With transition-state theory on r²SCAN+rVV10 (no better than guessing on published processes), we obtain for the initial uptake of bis(cyclopentadienyl)ruthenium with no inhibitor on bare NiSi(010), in the setting Pnma, whose b is the shortest axis versus amorphous SiO2 with 4.1 OH per nm² (precursor at 10 Pa) (remark: this method missed its lab check on sticking probabilities; first steps on ideal surfaces, not a film's selectivity; one patch of a glass that a learned potential made; the slab has a lower form; this approach missed its lab check on selectivity; uptake on NiSi(010) may be too high) a log₁₀ of the uptake-rate ratio of NiSi(010) to SiO2 at 150 °C of 18.2, a log₁₀ of the uptake-rate ratio of NiSi(010) to SiO2 at 250 °C of 14.6 and a log₁₀ of the uptake-rate ratio of NiSi(010) to SiO2 at 350 °C of 12.2.